crystal  space group  case  theory  remark  E_surf [J m-2]
Li2LaAlTe4(110) slab  No. 121  -  r²SCAN+rVV10  -  0.42
NaGaGeO4(21-31) slab  No. 146  -  DFT-r2SCAN  perhaps lowered by a distortion  1.16
Cs2AgYBr4Cl2(100) slab  No. 139  -  r²SCAN+rVV10  -  0.30
PbNd3Sb4Se4S8(10-1) slab  No. 1  -  r²SCAN+rVV10  -  0.40
Ac2ThV2N6(001) slab  No. 139  -  DFT-r2SCAN  -  0.75
RbSr3Cu11CoO16(010) slab  No. 12  -  DFT-r2SCAN  -  1.14
V2Re(102) slab  No. 139  -  DFT-r2SCAN  -  3.55
Hf6Zr10Al4C13S7(0001) slab  No. 156  -  DFT-r2SCAN  -  0.05
Hf6Ge11(10-1) slab  No. 1  -  DFT-r2SCAN  -  1.46
TiV2Mn2(101) slab  No. 139  -  DFT-r2SCAN  -  2.23
tetragonal AgI(102) slab  No. 129  -  r²SCAN+rVV10  -  0.23
Ca4Rh3H12(211) slab  No. 229  -  DFT-r2SCAN  -  1.04
Na3SbO(110) slab  No. 36  -  r²SCAN+rVV10  -  0.48
GaSCl(10-12) slab  No. 158  -  r²SCAN+D4  -  0.33
LaCuSb2(102) slab  No. 129  -  DFT-PBEsol  -  0.86
BaSb2Te4(023) slab  No. 63  -  r²SCAN+rVV10  -  0.35
Sr8Zn4Ta3SbO20F4(001) slab  No. 1  -  r²SCAN+rVV10  -  1.17
Ag2PbBeS4(121) slab  No. 82  -  r²SCAN+rVV10  -  0.54
C40 TaSi2(11-22) slab  No. 181  -  DFT-r2SCAN  -  2.29
Ta11Ru6Hg2(001) slab  No. 129  -  DFT-PBEsol  -  0.44
Ta3Fe4AlSb2(010) slab  No. 44  ISPIN = 1  DFT-r2SCAN  -  1.91
BaSrPd2B2N2(001) slab  No. 129  -  DFT-r2SCAN  -  0.29
Ca(HSO4)2  P-1  (1-11) surface  r²SCAN+rVV10  perhaps lowered by a distortion  0.30
MgZr4Pt4Au2Pb4Sn  I-4  (301) surface  r²SCAN+rVV10  may be polar  1.51